| compound | case | functional | normal kinetic energy of the Mo atom at 160.99 fs [eV] | normal kinetic energy of the Mo atom at 207.7 fs [eV] |
|---|---|---|---|---|
| surface obtained by adding 1.3 S atoms per nm² to bare Mo(100) | recoil ejection of Mo from the surface, kick along the outward normal to the Mo atom, which has 9 Mo-Mo and 1 Mo-S bonds to the surface and lies 1.42 Å below the highest atom, 0.79 nm² cell at 0 K, one trajectory after a recoil of 7.485 eV | r²SCAN molecular dynamics | 0.67 | 0.42 |